Calculated properties

A C atom (in C12H33HfN4; bonded to 3 H and C; one of 4 alike) of reacted Hf(NEtMe)4 (turned into C12H33HfN4 (with H from the slab, on O)) on OH-terminated amorphous HfO2 (6.7 OH nm⁻²) (coverage = 0.42/nm2) was studied in HSE06 ΔSCF on r2SCAN+rVV10 geometries (remark: not checked against measurements; one small patch, and a learned potential made the glass; other products may be lower), where its core-level C 1s binding-energy shift (relative to C bonded to 3 H and C in gaseous Hf(NEtMe)4) equals -0.75 eV.